crystal, space group, case, method, result
BaAgCuBi2, P4/nmm, on the lattice of BaAgCuSb2, PBEsol, density of states within about 0.2 eV of the Fermi level 0.347 states/eV per atom
TaMoS2Se2, -, two-dimensional crystal, PBEsol, density of states within about 0.2 eV of the Fermi level 0.568 states/eV per atom
Cu5Sn, Cmmm, at 4 GPa, r²SCAN, density of states within about 0.2 eV of the Fermi level 0.270 states/eV per atom
Fe5Pt4Co, P4/mmm, -, LDA, density of states within about 0.2 eV of the Fermi level 0.877 states/eV per atom; spin polarisation near the Fermi level -47.65 %; largest spin moment on one atom 2.836 μB
AuPTe2, Pm, -, r2SCAN+D3(BJ), density of states within about 0.2 eV of the Fermi level 0.351 states/eV per atom; mean Fermi velocity 5.281 10⁵ m/s; shear modulus (Hill average) 10.18 GPa; Young's modulus (Hill average) 26.42 GPa; Poisson's ratio (Hill average) 0.297
Ti3Cu, Pm-3m, "+1% biaxial strain in the (110) plane, other dimensions held", WC, density of states within about 0.2 eV of the Fermi level 1.698 states/eV per atom; mean Fermi velocity 1.619 10⁵ m/s
Zr3Se, Cmcm, +4.5% uniaxial strain along [010], GFN1-xTB (tight binding), density of states within about 0.2 eV of the Fermi level 3.430 states/eV per atom
MgZnPt6, Fm-3m, -1.6% biaxial strain in the (111) plane, r²SCAN, "density of states within about 0.2 eV of the Fermi level 0.841 states/eV per atom; energy relative to the unstrained cell 10.09 meV/atom; mean in-plane stress, positive in tension -7.122 GPa"
Nb2WMo4, Fmm2, +3.6% uniaxial strain along [010], r²SCAN, "density of states within about 0.2 eV of the Fermi level 0.529 states/eV per atom; energy relative to the unstrained cell 13.97 meV/atom; uniaxial stress, positive in tension 7.638 GPa"
TiGa3, Pm-3m, on the lattice of TiAl3, LDA, density of states within about 0.2 eV of the Fermi level 0.580 states/eV per atom; mean Fermi velocity 5.270 10⁵ m/s
Ba2ZnPBi, Cmc21, -, WC, density of states within about 0.2 eV of the Fermi level 0.306 states/eV per atom
Hf2Co6C, Fm-3m, spins alternating (111) planes, r²SCAN, density of states within about 0.2 eV of the Fermi level 0.573 states/eV per atom; largest spin moment on one atom 0.464 μB
Ta7Co, Im-3m, -, vdW-DF-C09, density of states within about 0.2 eV of the Fermi level 1.061 states/eV per atom
CO, F-43m, -, rev-vdW-DF2, density of states within about 0.2 eV of the Fermi level 0.287 states/eV per atom; mean Fermi velocity 4.194 10⁵ m/s; energy relative to the P213 structure 2510 meV/atom
TaPt7, Fm-3m, -, MS-B86bl, density of states within about 0.2 eV of the Fermi level 0.925 states/eV per atom
CaAgGa3, I-4m2, -, OFR2, density of states within about 0.2 eV of the Fermi level 0.334 states/eV per atom